WGa (Pbcm); r2SCAN; magnetic moment per atom 0.00 μB per atom
Ac2O2Se (Pnma), (001) surface; r²SCAN+rVV10; surface formation energy 0.94 J/m2
Nb3Ir (Pm-3n), reaction: uptake_H2; RPA, on the same equation; exothermicity of H2 uptake (RPA) 0.34 eV per molecule
VWN3 (Pmc2_1); r2SCAN; mean atomic volume 9.9 Å³ per atom
ZrTa2Zn (P4mm); r2SCAN; mean atomic volume 18.3 Å³ per atom
NiS2 (nickel disulfide) (Pnnm), (120) surface; r²SCAN+rVV10; surface formation energy 0.86 J/m2
Ag2BiGeO5 (P21/c); r²SCAN+rVV10; calculated band-gap energy 0.57 eV
(012)-oriented Sm2CrNiSi4 surface (Pmmn); r2SCAN; surface formation energy 1.60 J/m2